First-principles data

According to HSE, La2Pd2O5 (No. 84) (carriers: holes) has a hole mass in HSE06, in the lightest direction of 2.91 mₑ, a hole mass in HSE06, in the heaviest direction of 14.43 mₑ, an assured density-of-states mass of the holes in HSE06 of 4.04 mₑ, a complexity factor of the holes in HSE06 of 1.2, an assured complexity factor of the holes in HSE06 of 1.1 and a least vertical distance from the holes' band to the next, near its edge, in HSE06 of 0.09 eV.